DFT results

| Compound | Symmetry | Case | Method | Remark | Result |
|---|---|---|---|---|---|
| amorphous oxide with a metal composition of In:Ga:Zn = 4:1:1 | - | O atom (bonded to 2 In, 1 Ga and 1 Zn; 2.58 Å from the defect) at interstitial H (charge -1; as H on metal; nearest metals In at 1.8 Å, In at 2.5 Å, In at 2.9 Å, Zn at 3.3 Å and Zn at 3.5 Å) | r2SCAN meta-GGA | not checked against measurements; a learned potential made the glass; usually not the lowest form at this charge; includes a lasting rearrangement of the glass; without the cell's charged background, about 0.2 eV higher per unit of positive charge; with the core hole its sign may differ | initial-state O 1s core-level binding energy shift relative to the O average in the defect-free film 0.18 eV; initial-state O 1s core-level binding energy shift relative to the same atom in the defect-free structure -0.17 eV |
| Si40O40N18C10H14 model of amorphous SiOCN with 11 at.% hydrogen | - | reaction Si-O + NH3 → Si-NH2 + H-O of one molecule with one Si-O bond, at one 1.62 Å bond picked as typical, with the attacked Si bonded to 3 O and 1 N, and the leaving O to 2 Si at an angle of 120° to the bond | r2SCAN+rVV10 | the glass is a bond-switching model; the attacked bond doesn't fully break | zero-point energy correction to the transition-state energy relative to the free gas and the empty glass 0.04 eV; zero-point contribution to the energy of reaction (referenced to the isolated molecule and pristine glass) 0.11 eV |
| otherwise H-passivated Si(111) surface | - | reaction GeH4(g) → GeH3* + H* (dissociative adsorption) at two neighbouring top atoms (bare Si and bare Si), 1.15 nm² cell | transition-state theory on r2SCAN+rVV10 | this method missed its lab check on barriers | common logarithm of the barrier-crossing frequency per free site, in s⁻¹, from the gas at 1 Torr and 400 °C 3.1; common logarithm of the barrier-crossing frequency per free site, in s⁻¹, from the gas at 1 Torr and 600 °C 3.1; common logarithm of the barrier-crossing frequency per free site, in s⁻¹, from the gas at 1 Torr and 800 °C 3.2; common logarithm of the barrier-crossing frequency per free site, in s⁻¹, from the gas at 1 Torr and 1000 °C 3.2 |
| amorphous In-Ga-Zn oxide (In:Ga:Zn = 2:3:1) | - | Ga atom (neighbours O at 1.83, 1.83 and 1.94 Å; nearest metal Ga at 2.75 Å; 1.85 Å from the defect) with the most spin in its sphere at an O vacancy (charge +1; the missing O was bonded to 2 Ga and 1 Zn; nearest metals Ga at 1.8 Å, Ga at 1.8 Å, Zn at 2.7 Å, Ga at 3.5 Å and Zn at 3.5 Å) | r2SCAN meta-GGA | not checked against measurements; a learned potential made the glass; this method's Ga and In couplings were 30 to 70% too small in two measured radicals; the isotropic part lacks core polarization; this form is never the stable one in HSE06 | ⁶⁹Ga isotropic hyperfine coupling constant 820 MHz; smallest-magnitude principal component of the ⁶⁹Ga HFC tensor 755 MHz; intermediate-magnitude principal value of the ⁶⁹Ga hyperfine tensor 763 MHz; largest-magnitude ⁶⁹Ga A-tensor principal component 942 MHz |
| reaction Al(C2H5)2(acac)* → Al(C2H5)(acac)* + C2H5* on Al-terminated RuAl(100) | - | acac: acetylacetonate | harmonic transition-state theory on RPBE//rev-vdW-DF2 | - | 200 °C forward rate constant, log10(k/s⁻¹) 5.4; 300 °C forward rate constant, log10(k/s⁻¹) 6.6; 400 °C forward rate constant, log10(k/s⁻¹) 7.4; base-10 logarithm of the per-site reverse rate constant in s⁻¹ at 300 °C and unit coverages 3.9; reactive sticking coefficient at 300 °C (log10) -7.8 |
| the gas-phase reaction AsMe2(NMe2) → AsMe2 + NMe2 | - | - | a collision-limit estimate on ωB97M(2)//PBE0-D3(BJ) | not checked against measurements | common logarithm of an upper bound on the high-pressure-limit rate constant in s⁻¹ at 200 °C -8.0; common logarithm of an upper bound on the high-pressure-limit rate constant in s⁻¹ at 300 °C -3.2; common logarithm of an upper bound on the high-pressure-limit rate constant in s⁻¹ at 400 °C 0.1 |
| the aqueous cleavage of the Si-N bond of Si(NH2)3-NHSiF3 (a cluster model of silicon nitride) by water (helped by H3PO4) | - | 3 further explicit waters, etchant at 1 mol/L, associative path | LC-ωPBE-D3(BJ)/SMD//B3LYP-D4 | this method missed its lab check; probably overstates the barrier, as another protonated group would leave first; ωB97M-V's Si-N barriers are far below those from measured etch rates | Gibbs free energy barrier at 25 °C (largest rise from the reactants or any preceding minimum, including off-path minima) 127.1 kJ mol⁻¹; log10 of the reaction rate per bond in 1/s from the Eyring equation at 25 °C with 1 M etchant -9.5 |
| niobium(IV) carbide | Fm-3m | Co replacing Nb | optB86b-vdW on r2SCAN geometries | not checked against measurements | dissolution energy of Co with elemental bulk Co and Nb as reference states 3.78 eV |
| O-site N dopant in a-InGaZnO4 (3 K/ps quench) | - | charge -1, as a nitride ion, with N bonded to Ga at 1.95 Å, Zn at 2.08 Å, In at 2.11 Å, In at 2.12 Å | r2SCAN meta-GGA | a learned potential made the glass | highest harmonic LVM wavenumber of the defect in a rigid host 689 cm^-1; atoms-in-molecules (AIM) charge on that nitrogen atom -1.54 e |
| gas-phase dissociative electron attachment e⁻ + GeMe(OH) → Ge(OH)⁻ + CH3 | - | - | PBE0-D3(BJ)//ωB97X-D3(BJ) | not checked against measurements | 0 K thermochemical threshold energy 2.06 eV |
| amorphous oxide with a metal composition of In:Ga:Zn = 1:3:6 | - | O atom (bonded to 1 Ga and 3 Zn; 3.01 Å from the defect) at interstitial H (charge -1; as H on metal; nearest metals Zn at 1.6 Å, Zn at 1.7 Å, Ga at 2.3 Å, Zn at 2.8 Å and In at 3.1 Å) | HSE06 on r2SCAN geometries | such values missed their lab check; a learned potential made the glass; usually not the lowest form at this charge | ¹⁷O quadrupolar coupling constant C_Q 2.51 MHz |
| the first transition state in the aqueous cleavage of the Si-O bond of Si(OH)F2-OSiH3 (a cluster model of SiO2) by H3PO4 | - | 3 further explicit waters, etchant at 1 mol/L, associative path; at this point: Si-O forms | ωB97M-V/SMD//B3LYP-D4 | - | Si(central)–O(leaving) Wiberg index 0.72; IAO partial charge of the central Si 2.00 e; leaving O atom charge (IAO) -1.02 e; Si-O Wiberg bond order (forming bond) 0.24 |
| gas-phase DEA reaction HfF4(NH3) + e⁻ → HfF3(NH3)⁻ + F | - | - | r2SCAN-D4//ωB97X-D3(BJ) | not checked against measurements | 0 K thermochemical threshold energy 6.45 eV |
| monoclinic hafnium dioxide | - | vacant Hf site, net spin 0 μB at charge -2 and 1 μB at charge -3, in a metastable form at charge -2 | DD-r2SCAN + one-dimensional multiphonon theory with HSE06 coupling | one charge is never the lowest (negative U); a lower electronic state was found; one vibration describes it poorly; the host also self-traps holes; other routes probably dominate; such values missed their lab check badly, and real capture can be far faster | direct NMP hole capture cross section, 300 K, charge state -3 1.1e-15 cm² |
| rhombohedral lanthanum aluminum oxide | R-3c | lanthanum–oxygen divacancy, charge -1, atom: O with 2 Al at 1.86 Å and 3 La at 2.54 to 2.65 Å, 2.7 Å from the defect | HSE06 ΔSCF on r2SCAN geometries | such values missed their lab check | O 1s BE shift vs. pristine crystal -0.35 eV |
| hydroxylated (0001) surface of wurtzite ZnO with 5.6 bridging OH groups per nm² | - | C atom (bonded to N and 2 C) of intact adsorbed aniline, coverage 0.92 per nm² | PBEsol ΔSCF on r2SCAN+rVV10 geometries | the slab has an unscreened polarization field; the slab's own field lowers the top's lines by roughly 0.2 eV against the substrate's; a bond of the surface opens | C 1s XPS binding energy referred to the vacuum level of the surface before adsorption and calibrated to a single measured peak 289.71 eV |
| 8-formula-unit anatase TiO2 cell containing 2 Sr_Ti and 2 oxygen vacancies (V_O) | - | lowest arrangement found, stress-free, space group P-1, the ideal anatase cell's axes a ≤ b | r2SCAN+rVV10 | this method missed its lab check; the anatase cell is probably only metastable; the anatase cell is partly reconstructed | soft-mode wavenumber along a 431 cm^-1; soft TO mode frequency for E ∥ b 137 cm^-1; c-axis soft-mode frequency 229 cm^-1; relative contribution of the soft mode to the lattice dielectric constant along a 0.18; soft-mode share of the b-axis lattice permittivity 0.12; fractional soft-mode contribution to ε_ion along c 0.17 |
| aqueous cleavage of the Si-O bond of Si(OH)3-OAl(OH)3⁻ (a cluster model of a silicate of Al) by water (helped by H3PO4) | - | 3 further explicit waters, etchant at 1 mol/L, associative path | ωB97M-V/SMD//B3LYP-D4 | this method missed its lab check; includes the metal's uptake of water; the metal may hold too few waters; forms with a further bridge, which can be much lower, were left out | electronic energy of the post-reaction complex with respect to the separated reactants -70.7 kJ mol⁻¹ |
| zinc blende indium(III) phosphide | - | W in an interstitial position | DD-RSH-CAM | a lower state may be missing; this method missed its lab check on levels | emission FWHM at room temperature for hole capture in charge state +1 0.38 eV |
| pristine W(110) | - | H2O adsorbed on a full inhibitor layer of hexafluoroacetylacetone (enol) (bound by Hhfac → C5HO2F6* + ½ H2; 2.0 per nm²), 1.48 nm² cell, gas at 10 Pa | transition-state theory on optB88-vdW//r2SCAN+rVV10 | r2SCAN+rVV10 missed its lab check on layers' densities and losses | log10 of the equilibrium fractional coverage of the molecular (non-dissociated) precursor state at 250 °C, ignoring its reactions -2.5 |
| dissociation of adsorbed AlCl2I into adsorbed AlClI and Cl on the Al/Ni-terminated NiAl(110) surface | - | - | r2SCAN+rVV10//rev-vdW-DF2 | the same calculation in rev-vdW-DF2 missed its lab check | E_TS relative to the gas-phase reactant -1.49 eV |
| monoclinic (P21/c) HfO2 with Co on 6.25% of the cation sites and compensating vacancies on 3.12% of the O sites | - | stress-free, one quasi-random Hf30Co2O62 cell | DFT-LDA | not checked against measurements; the gap is narrow, which makes responses unsure | mean optical dielectric constant 5.09 |
| amorphous In-Ga-Zn oxide (In:Ga:Zn = 4:2:3) | - | O atom (bonded to 1 In, 2 Ga and 1 Zn; 2.98 Å from the defect) at an O vacancy holding one H (charge -1; as H on metal; the missing O was bonded to 2 In and 1 Ga; nearest metals Ga at 1.7 Å, In at 2.1 Å, Zn at 2.7 Å, In at 3.4 Å and Zn at 3.5 Å) | LAK on r2SCAN geometries | such values missed their lab check; a learned potential made the glass; it may ionize in a larger cell; metals trap two of the electrons, and in HSE06 such forms are almost never as stable as charge +1; includes a lasting rearrangement of the glass | ¹⁷O quadrupolar coupling constant C_Q -2.00 MHz |
| atomic N adsorbed on Ir(111) precovered with 3.9 C per nm² | - | 1.03 nm² cell | r2SCAN+rVV10//rev-vdW-DF2 | the same calculation in rev-vdW-DF2 missed its lab check on clean surfaces; the search may have missed a lower arrangement of the layer | formation energy w.r.t. NH3(g) + H2(g) 1.14 eV; ΔE_ads relative to the clean surface (positive = weaker adsorption) 0.62 eV |